First-principles data

## Co<sub>3</sub>GaC (Pm-3m, #221)
r²SCAN results
B<sub>0</sub>: 220 GPa

## YZrNi<sub>2</sub>Si<sub>2</sub> (Pmn2<sub>1</sub>, #31)
r²SCAN results
B<sub>0</sub>: 140 GPa

## CsCe(CO<sub>3</sub>)<sub>2</sub> (C2/c, #15)
r²SCAN+rVV10 results
B<sub>0</sub>: 56 GPa

## Al<sub>2</sub>VO<sub>4</sub> (P4<sub>1</sub>22, #91)
r²SCAN results
B<sub>0</sub>: 219 GPa

## rock-salt MgPo
r²SCAN+rVV10 results
B<sub>0</sub>: 45 GPa

## MnPdF<sub>4</sub> (R-3, #148)
r²SCAN+U+rVV10 results
B<sub>0</sub>: 116 GPa

## CuAu<sub>3</sub>Te<sub>4</sub> (C2/m, #12)
r²SCAN+rVV10 results
B<sub>0</sub>: 88 GPa

## LaMn<sub>2</sub>P<sub>2</sub> (I4/mmm, #139)
r²SCAN results
B<sub>0</sub>: 79 GPa

## NiCoRuO<sub>4</sub> (Imma, #74)
r²SCAN+U results
B<sub>0</sub>: 180 GPa

## MgMn<sub>2</sub>Te<sub>3</sub> (I-4m2, #119)
r²SCAN+rVV10 results
B<sub>0</sub>: 41 GPa

## BaY<sub>2</sub>Mo<sub>4</sub>O<sub>16</sub> (C2/c, #15)
r²SCAN+rVV10 results
B<sub>0</sub>: 65 GPa

## MoBr<sub>4</sub>Cl (P-1, #2)
r²SCAN+U+rVV10 results
B<sub>0</sub>: 15 GPa

## SrSiB<sub>2</sub>O<sub>6</sub> (P1, #1)
r²SCAN results
B<sub>0</sub>: 83 GPa

## Na<sub>2</sub>BaMgI<sub>6</sub> (P2<sub>1</sub>, #4)
r²SCAN results
B<sub>0</sub>: 15 GPa

## ZnTiN<sub>2</sub> (P-4m2, #115)
r²SCAN results
B<sub>0</sub>: 176 GPa

## Pb<sub>3</sub>TiO<sub>5</sub> (P2<sub>1</sub>, #4)
r²SCAN+rVV10 results
B<sub>0</sub>: 31 GPa

## ZnBe(SeO<sub>4</sub>)<sub>2</sub> (P-4, #81)
r²SCAN results
B<sub>0</sub>: 25 GPa

## Ca3Pm3TlGeN2 (R-3m)
r²SCAN+rVV10 results
B<sub>0</sub>: 73 GPa

## RbTiTe<sub>2</sub> (R-3m, #166)
r²SCAN results
B<sub>0</sub>: 33 GPa

## Ti<sub>3</sub>BO (R-3m, #166)
r²SCAN results
B<sub>0</sub>: 190 GPa

## AcMgAgSb<sub>2</sub> (P3m1, #156)
r²SCAN+rVV10 results
B<sub>0</sub>: 55 GPa

## ScIr<sub>5</sub>SnB<sub>3</sub> (Pmc2<sub>1</sub>, #26)
r²SCAN results
B<sub>0</sub>: 247 GPa

## Ag2MoO5 (I41/a)
r²SCAN+U results
B<sub>0</sub>: 76 GPa

## Ni<sub>2</sub>VGa (Fm-3m, #225)
r²SCAN results
B<sub>0</sub>: 206 GPa

## K<sub>2</sub>SiC<sub>23</sub>N(PF<sub>6</sub>)F<sub>6</sub> (P1, #1)
r²SCAN+rVV10 results
B<sub>0</sub>: 85 GPa

## ThCo<sub>2</sub> (P4<sub>3</sub>32, #212)
r²SCAN results
B<sub>0</sub>: 114 GPa

## CaCuBi (P63/mmc)
r²SCAN results
B<sub>0</sub>: 51 GPa

## Nb<sub>3</sub>N (C222<sub>1</sub>, #20)
r²SCAN results
B<sub>0</sub>: 225 GPa

## La<sub>3</sub>GdO (Pm-3m, #221)
r²SCAN+rVV10 results
B<sub>0</sub>: 50 GPa

## V<sub>3</sub>Pd<sub>5</sub>Cu (Imm2, #44)
r²SCAN results
B<sub>0</sub>: 171 GPa

## Hf<sub>2</sub>VRu<sub>3</sub> (P-3m1, #164)
r²SCAN results
B<sub>0</sub>: 215 GPa

## Be<sub>2</sub>SiON<sub>2</sub> (Cmc2<sub>1</sub>, #36)
r²SCAN results
B<sub>0</sub>: 233 GPa